Relaxed structures from a DFT study of interstitial O at the Ga core of the 30° Shockley partial in GaSb (F-43m)

They can include metastable forms and reference structures, such as a clean host or a free molecule. Learned potentials proposed many of the starting structures, and made any amorphous part.

The defect in the dipole's cell (Ga288OSb288), relaxed in r2SCAN:
577
Lattice="23.1983 -21.2788 1.0439 21.9976 21.2788 -0.9209 0 0 17.3492" pbc="T T T"
Sb 13.519 10.178 -0.386
Ga 31.077 11.065 -0.314
Sb 18.607 6.637 -0.196
Sb 26.129 6.625 -0.169
Ga 21.118 7.512 -0.163
Ga 28.623 7.507 -0.228
Sb 21.089 10.167 -0.172
Sb 28.593 10.158 -0.228
Ga 23.595 11.047 -0.17
Ga 16.044 11.055 -0.241
Sb 16.072 13.72 -0.206
Ga 26.096 14.589 -0.162
Ga 18.673 3.984 -0.127
Sb 23.596 13.703 -0.128
Ga 18.596 14.597 -0.134
Sb 26.125 17.245 -0.081
Sb 18.658 17.254 -0.038
Ga 21.181 18.154 -0.016
Sb 14.019 -0.482 0.148
Ga 16.462 0.45 0.056
Ga 29.044 -3.087 0.245
Sb 34.211 -3.881 0.345
Ga 14.039 -3.144 0.304
Ga 11.612 -6.827 0.501
Ga 34.196 -6.557 0.517
Sb 11.631 -4.214 0.51
Sb 9.081 -7.582 0.641
Ga 6.612 -3.13 0.774
Sb 6.651 -0.452 0.935
Ga 36.734 -3.033 0.957
Ga 4.215 0.482 1.048
Sb 44.595 -0.458 1.186
Ga 42.119 0.445 1.25
Sb 4.567 3.123 1.306
Sb 36.926 -0.391 1.409
Ga 7.122 3.99 1.375
Sb 7.179 6.652 1.478
Ga 37.315 4.059 1.618
Sb 37.355 6.697 1.655
Ga 9.716 7.501 1.692
Sb 12.36 3.046 1.831
Sb 34.833 3.221 1.816
Ga 32.362 7.562 1.795
Sb 32.343 10.202 1.825
Ga 12.256 11.099 1.751
Ga 14.867 3.976 1.948
Sb 14.813 6.635 1.864
Sb 29.885 6.64 1.932
Sb 17.314 10.176 1.94
Ga 27.342 11.039 1.949
Sb 10.368 -0.674 2.005
Sb 32.459 -0.319 2.012
Ga 29.944 3.986 1.993
Sb 22.375 6.625 2.014
Ga 17.331 7.517 1.958
Ga 24.876 7.505 2.003
Sb 24.844 10.159 1.995
Ga 19.83 11.054 1.994
Sb 19.844 13.712 2.037
Sb 27.334 13.69 1.986
Ga 27.612 0.439 2.144
Sb 19.942 3.091 2.064
Sb 27.46 3.092 2.054
Ga 22.444 3.972 2.073
Ga 22.355 14.597 2.052
Sb 22.408 17.254 2.142
Ga 24.913 18.153 2.115
Sb 25.124 -0.453 2.2
Ga 20.095 0.443 2.238
Ga 32.765 -2.916 2.291
Sb 17.609 -0.45 2.286
Ga 12.736 0.438 2.261
Sb 20.261 -18.167 2.383
Ga 22.764 -17.266 2.35
Sb 22.832 -14.61 2.43
Ga 25.342 -13.724 2.441
Ga 22.83 -6.64 2.438
Sb 22.77 -3.986 2.367
Ga 17.754 -3.103 2.394
Ga 25.272 -3.104 2.369
Ga 17.848 -13.706 2.494
Sb 17.853 -11.057 2.52
Sb 25.368 -11.066 2.472
Ga 20.351 -10.175 2.472
Ga 27.883 -10.184 2.519
Sb 20.329 -7.523 2.455
Sb 27.878 -7.525 2.492
Ga 15.315 -6.662 2.536
Sb 15.274 -4.007 2.482
Sb 30.325 -3.968 2.454
Ga 30.392 -6.629 2.566
Ga 10.339 -3.263 2.615
Ga 34.786 0.697 2.629
Sb 32.941 -11.097 2.684
Ga 12.85 -10.221 2.66
Sb 12.836 -7.579 2.694
Sb 35.484 -7.498 2.722
Ga 7.828 -6.713 2.827
Sb 7.844 -4.07 2.888
Ga 38.016 -6.647 2.998
Ga 8.112 0.454 2.994
Sb 38.049 -3.987 3.1
Ga 40.605 -3.125 3.181
Sb 3.05 -0.457 3.221
Ga 0.577 0.456 3.289
Sb 40.886 -0.471 3.405
Ga 38.417 0.391 3.505
Sb 8.432 3.07 3.53
O 33.96 -2.917 3.671
Sb 38.534 3.083 3.731
Ga 36.111 7.558 3.844
Ga 10.999 3.885 3.923
Sb 10.995 6.576 3.893
Ga 33.63 4.164 3.98
Sb 33.59 6.773 3.976
Ga 13.516 7.502 4.005
Sb 13.518 10.182 3.952
Ga 31.094 11.054 4.019
Sb 31.207 3.094 4.145
Sb 18.599 6.63 4.142
Ga 28.633 7.521 4.107
Sb 28.598 10.171 4.107
Ga 16.043 11.059 4.097
Sb 16.068 13.725 4.135
Sb 16.151 3.09 4.16
Ga 18.666 3.974 4.213
Ga 26.203 3.971 4.22
Sb 26.141 6.626 4.167
Ga 21.111 7.509 4.175
Sb 21.089 10.166 4.163
Ga 23.596 11.05 4.167
Sb 23.607 13.708 4.206
Ga 18.592 14.599 4.212
Ga 26.11 14.596 4.173
Ga 31.262 0.409 4.258
Sb 23.712 3.088 4.251
Sb 18.646 17.257 4.309
Sb 26.161 17.256 4.252
Ga 21.165 18.153 4.324
Sb 21.392 -0.45 4.392
Sb 28.793 -0.449 4.371
Ga 16.292 0.445 4.425
Ga 23.877 0.437 4.364
Sb 23.998 -18.16 4.512
Ga 26.519 -17.261 4.527
Ga 21.508 -3.102 4.525
Sb 13.791 -0.476 4.543
Ga 19.018 -17.274 4.57
Sb 19.081 -14.616 4.643
Sb 26.593 -14.604 4.614
Ga 21.581 -13.725 4.607
Sb 21.598 -11.067 4.638
Ga 24.104 -10.183 4.637
Sb 24.088 -7.527 4.617
Ga 19.076 -6.645 4.625
Ga 26.598 -6.649 4.645
Sb 19.018 -3.992 4.559
Sb 26.543 -3.995 4.565
Ga 14.01 -3.125 4.644
Ga 29.047 -3.091 4.598
Ga 29.117 -13.726 4.68
Sb 29.153 -11.063 4.703
Ga 16.605 -10.182 4.7
Sb 16.583 -7.533 4.689
Sb 14.119 -11.088 4.794
Ga 31.679 -10.183 4.825
Sb 31.69 -7.506 4.768
Ga 11.548 -6.652 4.847
Ga 34.236 -6.661 4.887
Sb 11.524 -3.981 4.862
Sb 9.074 -7.576 4.978
Ga 6.671 -3.142 5.105
Ga 34.884 0.666 5.137
Sb 34.478 -4.004 5.196
Sb 6.916 -0.476 5.211
Ga 4.417 0.455 5.338
Ga 36.991 -3.103 5.386
Sb 44.512 -0.457 5.557
Ga 42.034 0.448 5.639
Sb 4.594 3.112 5.632
Sb 37.182 -0.46 5.698
Ga 7.137 3.982 5.694
Sb 7.191 6.646 5.803
Ga 37.337 4.052 5.916
Sb 37.361 6.691 5.989
Ga 9.723 7.499 6.023
Sb 34.873 3.169 6.064
Ga 12.267 11.073 6.11
Sb 12.32 3.026 6.187
Sb 14.799 6.619 6.205
Ga 32.354 7.574 6.178
Sb 32.34 10.21 6.183
Ga 14.846 3.952 6.292
Ga 29.937 3.986 6.291
Sb 22.377 6.625 6.348
Sb 29.879 6.641 6.269
Ga 17.321 7.505 6.295
Ga 24.878 7.504 6.334
Sb 17.311 10.166 6.274
Sb 24.842 10.157 6.33
Ga 19.829 11.046 6.329
Ga 27.34 11.035 6.288
Sb 27.327 13.685 6.33
Sb 32.731 -0.406 6.36
Sb 19.947 3.092 6.399
Sb 27.455 3.09 6.396
Ga 22.447 3.972 6.409
Sb 19.851 13.704 6.37
Ga 22.36 14.596 6.384
Ga 24.922 18.16 6.438
Ga 20.121 0.443 6.533
Ga 27.57 0.436 6.537
Sb 22.417 17.254 6.469
Sb 17.642 -0.455 6.555
Sb 25.092 -0.457 6.569
Sb 20.246 -18.165 6.726
Ga 22.754 -17.264 6.692
Sb 22.763 -3.989 6.71
Ga 17.755 -3.107 6.716
Ga 25.263 -3.108 6.71
Sb 22.826 -14.608 6.77
Ga 17.852 -13.709 6.826
Ga 25.336 -13.717 6.781
Sb 25.368 -11.059 6.81
Ga 20.35 -10.177 6.813
Sb 20.325 -7.524 6.799
Sb 27.886 -7.519 6.829
Ga 22.826 -6.643 6.78
Sb 15.276 -4.012 6.8
Sb 30.362 -3.965 6.81
Ga 12.566 0.421 6.761
Sb 17.853 -11.059 6.86
Ga 27.885 -10.179 6.86
Ga 15.32 -6.665 6.86
Ga 30.406 -6.629 6.914
Sb 32.945 -11.099 7.023
Ga 12.85 -10.225 6.961
Sb 12.839 -7.584 6.958
Ga 32.859 -3.009 6.986
Sb 35.494 -7.53 7.116
Ga 10.308 -3.259 7.14
Ga 7.821 -6.724 7.171
Sb 7.819 -4.085 7.261
Ga 38.028 -6.671 7.361
Sb 38.161 -4.014 7.548
Sb 3.107 -0.449 7.482
Ga 7.937 0.48 7.5
Ga 40.67 -3.113 7.57
Ga 0.631 0.458 7.567
Sb 10.289 -0.667 7.752
Sb 40.773 -0.446 7.807
Ga 38.282 0.489 7.941
Sb 8.392 3.091 7.886
Sb 38.513 3.145 8.085
Sb 10.984 6.58 8.236
Ga 36.108 7.562 8.178
Ga 10.976 3.894 8.273
Ga 33.644 3.999 8.281
Sb 33.625 6.658 8.297
Sb 13.526 10.164 8.303
Ga 13.513 7.489 8.35
Ga 28.623 7.506 8.445
Sb 28.592 10.158 8.445
Ga 16.052 11.039 8.44
Ga 31.075 11.066 8.359
Ga 31.409 0.465 8.512
Sb 16.169 3.087 8.494
Sb 31.177 3.112 8.464
Ga 18.671 3.983 8.546
Sb 18.606 6.636 8.478
Sb 26.128 6.625 8.505
Ga 21.116 7.512 8.51
Sb 21.088 10.167 8.501
Ga 23.594 11.048 8.504
Sb 16.087 13.701 8.482
Sb 23.596 13.704 8.546
Ga 18.608 14.59 8.547
Ga 26.095 14.592 8.511
Sb 23.706 3.085 8.59
Ga 26.199 3.972 8.558
Sb 26.123 17.247 8.593
Sb 21.335 -0.451 8.742
Sb 28.911 -0.446 8.673
Ga 16.46 0.449 8.729
Ga 23.823 0.432 8.717
Sb 18.707 17.247 8.664
Ga 21.216 18.155 8.672
Sb 24.01 -18.159 8.84
Sb 14.017 -0.482 8.822
Ga 19.02 -17.267 8.918
Ga 26.531 -17.262 8.852
Sb 26.6 -14.606 8.942
Ga 21.58 -13.722 8.948
Sb 19 -3.989 8.898
Sb 26.545 -3.986 8.9
Ga 21.492 -3.102 8.863
Ga 29.053 -3.094 8.937
Sb 19.078 -14.61 8.984
Ga 29.126 -13.735 9.011
Sb 21.602 -11.066 8.976
Sb 29.158 -11.068 9.038
Ga 16.592 -10.187 9.037
Ga 24.107 -10.18 8.976
Sb 16.566 -7.534 9.03
Sb 24.095 -7.524 8.954
Ga 19.06 -6.643 8.964
Ga 26.605 -6.643 8.98
Ga 14.036 -3.145 8.977
Sb 14.095 -11.067 9.131
Sb 31.694 -7.505 9.113
Ga 31.682 -10.183 9.164
Ga 11.61 -6.827 9.175
Ga 34.215 -6.575 9.231
Sb 11.628 -4.214 9.183
Sb 34.243 -3.887 9.179
Sb 9.079 -7.581 9.315
Ga 6.611 -3.13 9.449
Ga 36.798 -3.035 9.645
Sb 6.65 -0.452 9.61
Ga 4.214 0.482 9.723
Sb 44.601 -0.455 9.863
Ga 42.125 0.45 9.929
Sb 4.566 3.123 9.981
Sb 36.945 -0.387 10.086
Ga 7.122 3.99 10.05
Sb 7.179 6.651 10.154
Ga 37.317 4.055 10.296
Sb 37.354 6.693 10.33
Ga 9.717 7.499 10.368
Ga 12.26 11.09 10.437
Sb 12.36 3.044 10.506
Sb 34.831 3.219 10.491
Sb 14.815 6.627 10.542
Ga 32.361 7.562 10.464
Sb 32.342 10.201 10.497
Ga 14.868 3.97 10.624
Sb 29.886 6.635 10.6
Ga 17.333 7.511 10.636
Sb 17.318 10.168 10.621
Ga 27.34 11.044 10.62
Sb 10.367 -0.674 10.678
Sb 19.94 3.092 10.738
Sb 27.461 3.09 10.727
Ga 22.441 3.972 10.745
Ga 29.947 3.978 10.657
Sb 22.373 6.626 10.687
Ga 24.874 7.506 10.675
Sb 24.843 10.16 10.668
Ga 19.833 11.049 10.671
Sb 19.85 13.706 10.718
Sb 27.333 13.693 10.659
Ga 22.359 14.595 10.73
Sb 32.522 -0.434 10.778
Ga 27.617 0.436 10.824
Sb 22.424 17.251 10.832
Ga 24.924 18.154 10.798
Sb 25.125 -0.453 10.874
Ga 12.735 0.437 10.935
Ga 20.091 0.443 10.91
Ga 22.768 -17.264 11.026
Sb 22.762 -3.987 11.041
Ga 25.262 -3.105 11.044
Sb 17.606 -0.45 10.959
Sb 20.265 -18.164 11.06
Sb 22.833 -14.609 11.105
Ga 25.344 -13.724 11.116
Sb 25.368 -11.066 11.147
Ga 20.35 -10.177 11.147
Sb 20.327 -7.524 11.129
Ga 22.827 -6.641 11.112
Sb 30.35 -3.976 11.148
Ga 17.751 -3.103 11.066
Ga 17.847 -13.708 11.168
Sb 17.852 -11.059 11.194
Ga 27.883 -10.185 11.194
Sb 27.876 -7.526 11.166
Ga 15.314 -6.662 11.209
Sb 15.271 -4.008 11.155
Ga 32.858 -3.044 11.237
Ga 12.849 -10.222 11.333
Ga 30.391 -6.636 11.251
Ga 10.338 -3.263 11.29
Ga 34.81 0.706 11.327
Sb 32.943 -11.099 11.363
Sb 12.835 -7.58 11.367
Sb 35.485 -7.509 11.429
Ga 7.827 -6.712 11.501
Sb 7.843 -4.07 11.563
Ga 38.018 -6.658 11.674
Ga 8.111 0.453 11.669
Sb 38.078 -3.997 11.783
Ga 40.627 -3.127 11.863
Sb 3.053 -0.457 11.898
Ga 0.58 0.458 11.967
Sb 40.892 -0.47 12.082
Ga 38.425 0.395 12.186
Sb 8.432 3.069 12.204
Sb 38.539 3.087 12.409
Ga 36.111 7.559 12.519
Ga 10.999 3.883 12.598
Ga 33.624 4.171 12.65
Sb 10.996 6.574 12.569
Sb 33.589 6.779 12.647
Sb 13.522 10.173 12.632
Ga 13.517 7.495 12.682
Ga 31.095 11.055 12.691
Sb 16.152 3.087 12.836
Sb 31.203 3.098 12.813
Sb 18.601 6.627 12.82
Sb 26.139 6.628 12.837
Ga 28.629 7.529 12.768
Sb 21.091 10.163 12.841
Sb 28.596 10.176 12.775
Ga 23.598 11.049 12.843
Ga 16.043 11.059 12.774
Sb 16.065 13.725 12.815
Ga 26.112 14.595 12.85
Ga 31.268 0.415 12.949
Sb 23.709 3.089 12.922
Ga 18.666 3.972 12.889
Ga 26.199 3.973 12.89
Ga 21.112 7.507 12.851
Sb 23.609 13.706 12.884
Ga 18.589 14.597 12.887
Sb 26.167 17.254 12.933
Sb 28.798 -0.451 13.046
Ga 23.87 0.438 13.033
Sb 18.646 17.254 12.992
Ga 21.165 18.153 13.006
Sb 21.387 -0.45 13.063
Ga 16.292 0.443 13.1
Sb 24 -18.158 13.188
Ga 19.021 -17.271 13.247
Ga 26.521 -17.259 13.202
Sb 19.014 -3.992 13.233
Sb 26.533 -3.994 13.234
Ga 21.502 -3.102 13.198
Sb 13.791 -0.477 13.217
Sb 19.083 -14.613 13.318
Sb 26.595 -14.603 13.289
Ga 21.582 -13.724 13.282
Sb 21.598 -11.067 13.313
Ga 24.103 -10.183 13.311
Sb 24.085 -7.527 13.291
Ga 19.075 -6.645 13.299
Ga 26.594 -6.649 13.318
Ga 14.01 -3.126 13.319
Ga 29.036 -3.096 13.271
Ga 29.118 -13.723 13.355
Sb 29.156 -11.059 13.377
Ga 16.604 -10.181 13.374
Sb 16.582 -7.533 13.363
Sb 31.698 -7.5 13.444
Sb 34.253 -3.877 13.436
Sb 14.119 -11.086 13.468
Ga 31.682 -10.177 13.501
Ga 11.548 -6.652 13.521
Ga 34.219 -6.563 13.55
Sb 11.524 -3.981 13.536
Sb 9.074 -7.575 13.651
Ga 6.676 -3.143 13.783
Ga 34.89 0.701 13.84
Sb 6.918 -0.476 13.887
Ga 36.822 -3.079 13.95
Ga 4.418 0.454 14.014
Sb 44.512 -0.457 14.233
Ga 42.033 0.449 14.316
Sb 4.595 3.112 14.308
Sb 37.175 -0.457 14.368
Ga 7.137 3.982 14.369
Sb 7.191 6.646 14.478
Ga 37.342 4.061 14.592
Sb 34.871 3.2 14.74
Sb 37.363 6.698 14.665
Ga 9.723 7.5 14.697
Ga 12.258 11.096 14.767
Sb 12.321 3.026 14.862
Ga 29.92 4.017 14.941
Sb 14.801 6.616 14.882
Sb 29.872 6.663 14.932
Ga 32.354 7.578 14.85
Sb 32.341 10.214 14.857
Ga 14.848 3.95 14.968
Sb 22.378 6.625 15.024
Ga 17.322 7.506 14.972
Ga 24.879 7.504 15.008
Sb 17.311 10.168 14.951
Sb 24.844 10.156 15.006
Ga 19.829 11.046 15.005
Ga 27.342 11.033 14.963
Sb 19.849 13.704 15.046
Sb 27.329 13.683 15.006
Sb 32.724 -0.365 15.056
Sb 19.948 3.091 15.075
Sb 27.449 3.095 15.064
Ga 22.448 3.972 15.084
Ga 22.359 14.595 15.06
Sb 22.415 17.253 15.148
Ga 24.922 18.159 15.116
Sb 17.642 -0.455 15.231
Sb 25.081 -0.455 15.236
Ga 20.121 0.442 15.208
Ga 27.555 0.44 15.199
Sb 20.247 -18.165 15.402
Ga 22.755 -17.264 15.368
Sb 22.826 -14.608 15.445
Sb 22.757 -3.989 15.382
Ga 17.756 -3.107 15.392
Ga 25.254 -3.106 15.379
Ga 12.568 0.421 15.437
Ga 17.854 -13.704 15.501
Ga 25.336 -13.716 15.456
Sb 17.854 -11.056 15.535
Sb 25.368 -11.058 15.484
Ga 20.351 -10.175 15.487
Ga 27.885 -10.177 15.533
Sb 20.325 -7.523 15.473
Sb 27.883 -7.516 15.501
Ga 15.321 -6.664 15.535
Ga 22.825 -6.642 15.455
Sb 15.276 -4.011 15.475
Sb 30.363 -3.952 15.468
Ga 32.874 -3.005 15.481
Ga 12.85 -10.222 15.635
Sb 12.84 -7.582 15.632
Ga 30.4 -6.617 15.577
Sb 32.944 -11.099 15.696
Sb 35.476 -7.505 15.758
Ga 7.823 -6.726 15.846
Ga 10.311 -3.259 15.816
Sb 7.824 -4.086 15.938
Ga 38.004 -6.646 16.021
Sb 38.041 -3.984 16.151
Ga 40.586 -3.117 16.211
Sb 3.107 -0.45 16.157
Ga 0.631 0.457 16.242
Ga 7.939 0.48 16.175
Sb 10.291 -0.667 16.427
Sb 40.763 -0.452 16.476
Ga 38.275 0.482 16.622
Sb 8.394 3.092 16.561
Sb 38.509 3.142 16.759
Ga 10.977 3.896 16.947
Sb 10.985 6.582 16.91
Ga 36.11 7.569 16.853
Ga 33.642 4.015 16.964
Sb 33.626 6.671 16.973
Ga 13.51 7.5 17.019
Ga 31.352 0.56 17.15
Sb 31.154 3.181 17.116
Sb 16.171 3.087 17.171
Ga 26.2 3.974 17.233
Sb 28.891 -0.434 17.332
Sb 23.707 3.085 17.265
Sb 21.335 -0.451 17.417
Ga 23.822 0.432 17.391
Sb 24.01 -18.16 17.516
Ga 26.53 -17.263 17.527
Ga 21.495 -3.102 17.54
Ga 19.016 -17.268 17.591
Sb 26.599 -14.606 17.616
Ga 21.579 -13.722 17.622
Sb 24.096 -7.523 17.628
Ga 19.061 -6.642 17.64
Sb 19.002 -3.988 17.575
Sb 26.541 -3.981 17.563
Sb 19.078 -14.61 17.659
Ga 29.125 -13.735 17.685
Sb 21.602 -11.065 17.651
Sb 29.155 -11.068 17.711
Ga 16.594 -10.183 17.713
Ga 24.108 -10.179 17.65
Sb 16.567 -7.532 17.705
Ga 26.606 -6.639 17.654
Sb 14.097 -11.062 17.806
Ga 31.677 -10.182 17.834
Sb 31.684 -7.504 17.776
